Computed values

According to DFT (r2SCAN), Zr<sub>Y</sub> in tetragonal yttrium oxide chloride in P4/nmm (substituted fraction x = 1/8) has a total spin magnetic moment of the cell of 1 μB and a largest on-site spin moment of 0.638 μB.

At the HSE03 level, neutral V<sub>O</sub> (next to 1 Sc and 2 Ta) in scandium orthotantalate (ScTaO<sub>4</sub>) in Cmmm (24-site supercell) shows a calculated max. energy gap near E<sub>F</sub> of 2.889 eV and a calculated gap between the highest occupied and lowest unoccupied levels of 0.686 eV.